DFT results

Formula  Case  Theory  Remark  Harmonic wavenumber [cm-1]  Harmonic wavenumber with D in place of H [cm-1]
Q³ α-cristobalite SiO2(101) surface (4.9 SiOH nm⁻²)  band of the skeletal bend at N bonded to two C and Hf (mixed with the skeletal bend at Hf bonded to N and four O; one mode per cell) at the reacting site before the step O-Hf(NEtMe)(OH)2* + H2O → O-Hf(OH)3* + HNEtMe (earlier: Hf(NEtMe)4 binds at O-H and loses NEtMe as HNEtMe, then H2O replaces the grafted group's NEtMe with OH, releasing HNEtMe (twice)), 1.6 nm² cell  r2SCAN+rVV10  such values missed their lab check in r2SCAN+rVV10  436  388